Calculated properties

HSE06 on r2SCAN geometries gives an O atom (bonded to 2 In and 1 Ga; 3.07 Å from the defect) at an O vacancy holding one H (charge +1; as H on metal; the missing O was bonded to 2 In and 1 Ga; nearest metals In at 2.1 Å, In at 2.2 Å, Ga at 2.9 Å, Zn at 3.8 Å and Zn at 4.1 Å) in low-density amorphous InGaZnO4 (5.53 g/cm³) (remark: such values missed their lab check; a learned potential made the glass) a nuclear quadrupole coupling constant C_Q of ¹⁷O of 5.39 MHz.